Ag2SbAsSe4 (space group Imma)
functional: r2SCAN meta-GGA
elastic tensor component C44: 20.0 GPa
elastic tensor component C55: 19.7 GPa
elastic tensor component C66: 31.3 GPa

intermetallic MgPt6Ga8 (space group R-3)
functional: r2SCAN meta-GGA
elastic tensor component C15: -4.9 GPa

intermetallic La8IrIn3 (space group P6_3mc)
functional: r2SCAN meta-GGA
elastic tensor component C11: 68.5 GPa
elastic tensor component C12: 41.4 GPa
elastic tensor component C13: 26.6 GPa
elastic tensor component C33: 48.4 GPa
elastic tensor component C44: 24.5 GPa

intermetallic Ba2Ag3Au (space group Fmmm)
functional: r2SCAN meta-GGA
elastic tensor component C44: 15.4 GPa
elastic tensor component C55: 19.1 GPa
elastic tensor component C66: 19.3 GPa

CdGeAsP (space group Cc)
functional: r2SCAN meta-GGA
elastic tensor component C11: 120 GPa
elastic tensor component C12: 31.8 GPa
elastic tensor component C13: 53.2 GPa
elastic tensor component C22: 120 GPa
elastic tensor component C23: 53.3 GPa
elastic tensor component C33: 90.2 GPa

BaFeCr2O8 (space group P-1)
functional: r2SCAN+U
elastic tensor component C24: -9.4 GPa
elastic tensor component C25: 2.2 GPa
elastic tensor component C26: -0.2 GPa
elastic tensor component C34: -3.1 GPa
elastic tensor component C35: 1.4 GPa
elastic tensor component C36: -1.1 GPa

intermetallic Hf3TaMn4 (space group P4/mmm)
functional: r2SCAN meta-GGA
elastic tensor component C11: 279 GPa
elastic tensor component C12: 58.8 GPa
elastic tensor component C13: 82.2 GPa
elastic tensor component C33: 183 GPa
elastic tensor component C44: 65.3 GPa
elastic tensor component C66: 51.5 GPa

C20H13ClS (space group P-1)
functional: r2SCAN+rVV10
elastic tensor component C44: 2.6 GPa
elastic tensor component C55: 5.6 GPa
elastic tensor component C66: 7.5 GPa
elastic tensor component C14: -1.6 GPa
elastic tensor component C15: -0.3 GPa
elastic tensor component C16: -0.2 GPa

KMoO2(PO4) (space group Fddd)
functional: r2SCAN meta-GGA
elastic tensor component C44: 14.1 GPa
elastic tensor component C55: 40.7 GPa
elastic tensor component C66: 16.5 GPa

intermetallic CoNi5 (space group C2/m)
functional: r2SCAN meta-GGA
elastic tensor component C46: 18.0 GPa

intermetallic HfTiMnIr (space group F-43m)
functional: r2SCAN meta-GGA
elastic tensor component C11: 394 GPa
elastic tensor component C12: 120 GPa
elastic tensor component C44: 81.8 GPa

BeSe (space group P-3m1)
functional: r2SCAN+rVV10
elastic tensor component C11: 143 GPa
elastic tensor component C12: 37.7 GPa
elastic tensor component C13: 4.7 GPa
elastic tensor component C33: 34.5 GPa
elastic tensor component C44: 5.7 GPa
elastic tensor component C14: 0.7 GPa